Simulation summary

1. methylated a-SiO2 (SiOCH model) with 2.8 Si-CH3 and 1.4 OH per nm², reaction OH* + PhSH → SPh* + H2O (PhSH = benzenethiol), in-plane cell area 1.45 nm²: optB88-vdW//r2SCAN+rVV10 (remark: r2SCAN+rVV10 missed its lab check on barriers; one patch of a glass that a learned potential made; the slab may have a lower form) activation barrier (from the adsorbed state) 1.92 eV, transition-state energy (relative to the separated reactants) 0.90 eV
2. Si(111) with one Br bonded to every outermost Si atom, etch step (*Si)2SiBr2 → the surface without it + SiBr2(g) (SiBr2 leaving; once the site has reacted with 1 HBr), 1.15 nm² slab cell: r2SCAN+rVV10 (remark: this method missed its lab check on barriers; includes the strain of a crowded layer; other bonds change too) activation barrier 0.92 eV, reverse barrier (from the adsorbed products) 0.55 eV, overall barrier (largest rise from any state to a later one, desorption included) 0.92 eV
3. 2×1 reconstruction of the Si0.5Ge0.5 (100) surface terminated with one chlorine per dimerized atom, reaction Cl* + Si2H6 → SiH3* + SiH3Cl, in-plane cell area 1.22 nm²: rev-vdW-DF2//r2SCAN+rVV10 (remark: r2SCAN+rVV10 missed its lab check on barriers; a lower, reacted state exists; one random arrangement of the alloy) activation barrier (from the adsorbed state) 1.63 eV